NbP [I41md], free-standing 0.66 nm thick (112) film, 6 atomic layers, unlike faces with the top one Nb-terminated, with 3.4 H atoms/nm² adsorbed in an ordered layer on the top face | RPBE on rescaled r²SCAN geometries (remark: not checked against measurements) | adsorption energy per H atom (against ½ H2, negative if bound, without zero-point energy): -0.76 eV
TiSi<sub>2</sub> [Fddd], unsupported (001) film with a thickness of 2.98 nm, made, 14-atomic-layer slab with an ordered overlayer of 5.1 H atoms per nm² adsorbed on its upper surface, axes chosen so that a < b < c | PBEsol on rescaled r²SCAN geometries (remark: not checked against measurements) | adsorption energy per H atom (against ½ H2, negative if bound, without zero-point energy): -0.23 eV
WC [P-6m2], free-standing 1.28 nm thick (0001) film, 9 atomic layers, both faces W-terminated, with 6.8 H atoms/nm² adsorbed in an ordered layer on the top face | PBEsol on rescaled r²SCAN geometries (remark: not checked against measurements) | adsorption energy per H atom (against ½ H2, negative if bound, without zero-point energy): -0.93 eV
Cu [Fm-3m], unsupported (110) film with a thickness of 1.14 nm, made, 9 layers of atoms, upper face decorated with ordered hydrogen adatoms at an areal density of 5.5 nm⁻² | PBEsol on rescaled r²SCAN geometries (remark: not checked against measurements) | adsorption energy per H atom (against ½ H2, negative if bound, without zero-point energy): -0.24 eV